At the ωB97X-D3(BJ) level, the gas-phase reaction In(CH₃)₃ + HBr → In(CH₃)₂Br + CH₄ shows a length of the newly formed In–Br bond in the first product of 2.49 Å, an In-Br Mayer BO (bond formed, product 1) of 0.93, a Hirshfeld charge of In in the first product of 0.59 e, a length of the newly formed H–C bond in the second product of 1.10 Å and a Mayer's bond order for the new hydrogen-carbon bond in the second-listed product of 1.00.